With PBEsol, we obtain for triclinic MgCdZnS₃ (P1) (on the lattice of MgCdZnSe3) a static permittivity of 11.

With r²SCAN, we obtain for orthorhombic MoZn₃ (Pmm2) a volume of 15 Å³/atom.

Calculations on α-magnesium dihydride (at 3 GPa) with r²SCAN yield a calculated band gap of 4.4 eV.

With PBEsol, we obtain for trigonal Ta₂WSiC₄ (P3m1) (+1.6% biaxial strain in the (0001) plane, other dimensions held) (remark: without LO-TO splitting) a top optical phonon of 688 cm-1.

With HSE06, we obtain for hexagonal PdWP₂ (P6₃/mmc) (remark: without LO-TO splitting) a top optical phonon of 413 cm-1.

Calculations on tetragonal NbVCl₆ (I4/mmm) with OFR2 (remark: not the ground state) yield a calculated band gap of 0.0 eV.

With HSE06, we obtain for La4RuZn (Cmmm) a density of states within about 0.2 eV of the Fermi level of 1.200 states/eV per atom.

With r²SCAN, we obtain for Ra2LaFeO6 (Fm-3m) (remark: not the ground state) a largest spin moment on one atom of 2.569 μB.

With PBEsol+D3(BJ), we obtain for trigonal InGaPAs (P3m1) (+1.6% biaxial strain in the (10-10) plane) a calculated band gap of 0.0 eV.

Calculations on Ca2AgAuCu2Si4 (C222) with r²SCAN yield a density of 5.915 g/cm³, a mean distance to the nearest neighbour of 2.555 Å, a lattice constant a of 5.880 Å, a lattice constant b of 10.15 Å, a lattice constant c of 5.876 Å and a mean distance from Ag to its 4 nearest neighbours of 2.505 Å.

With HSE06+D3(BJ), we obtain for monoclinic NaNbOCl₄ (C2) a mean electron mass of 1.32 m_e.

Calculations on trigonal SnGe₄Pb (P3m1) with PBEsol yield an energy of formation of 0.1 eV/atom.

With PBEsol, we obtain for 3R-YCuO₂ a volume of 15 Å³/atom.

Calculations on Ca4ClF7 (Pm) with PBEsol (remark: doubtful: the cell and its end members may not have kept one structure) yield an energy of mixing from CaF2 and CaCl2 in the Pnma structure of 54.45 meV/atom.

With PBEsol, we obtain for W2Mn3CoGa2 (I4mm) a transverse speed of sound in a polycrystal of 3.064 km/s and an elastic Debye temperature of 440.2 K.

With r²SCAN, we obtain for rhombohedral ZrV₂N₃ (R32) (on the lattice of ZrNb2N3) a mean distance to the nearest neighbour of 2.194 Å and a mean distance from the V site to its 6 nearest neighbours of 2.204 Å.

With HSEsol+SOC, we obtain for orthorhombic TaNb₂ (Cmcm) a calculated band gap of 0.0 eV.

With HSE06, we obtain for monoclinic ScAl (P2₁/m) a volume of 20 Å³/atom.

Calculations on trigonal Hf₃S₃SeTe₂ (P31m) with vdW-DF3-opt1 yield a volume of 25 Å³/atom.

Calculations on hexagonal Mo₂RhC (P6₃/mmc) with r²SCAN yield a phonon-limited resistivity at 300 K of 26 μΩ cm.

With PBEsol, we obtain for RbPbTlBr6 (P312) (+0.75% biaxial strain in the (11-20) plane) an energy relative to the unstrained cell of 0.122 meV/atom and a mean in-plane stress, positive in tension of 0.066 GPa.

Calculations on tetragonal In₃AlP₄ (I-42m) with r²SCAN yield a lowest optical phonon at the zone centre (negative if imaginary) of 77.94 cm⁻¹, a mean lattice thermal conductivity at 300 K of 34.83 W/(m K), a lattice thermal conductivity across the c axis at 300 K of 35.82 W/(m K), a lattice thermal conductivity along the c axis at 300 K of 32.86 W/(m K) and a mean lattice thermal conductivity at 300 K with a single isotope of each element of 35.03 W/(m K).

Calculations on tetragonal Sr₂AgO₄ (I4/mmm) with HSE06 (remark: without LO-TO splitting) yield a top optical phonon of 645 cm-1.

Calculations on L12 Au3Ni (Pm-3m) with r²SCAN yield a phonon-limited resistivity at 300 K of 6 μΩ cm.